DFT results

| compound | symmetry | theory | result |
|---|---|---|---|
| Mg2MnSbO6 | P2_1/m | r2SCAN+U | average Bader charge of Mg 1.77 e; average Bader charge of Mn 1.85 e; average Bader charge of Sb 3.05 e; average Bader charge of O -1.41 e |
| ordered ScSe0.5S0.5 | P6_3/mmc | DFT (r2SCAN) | principal EFG component Vzz at the S site -0.15 ×10²¹ V/m²; asymmetry parameter η of the S EFG tensor 0.00; absolute value of eQV_zz/h at the sulfur nucleus 0.256 MHz; highest nuclear quadrupole resonance frequency of sulfur 0.128 MHz |
| Cu2ZnGaTe4 | I-42m | r2SCAN+rVV10 | electronic density of states N(EF) with SO coupling 0.43 per eV per atom |
| La6Sn3O2 | I4/mmm | DFT (r2SCAN) | imaginary part of the dielectric constant due to interband transitions at 3 eV 11; imaginary part of the dielectric constant due to interband transitions at 5 eV 6.7 |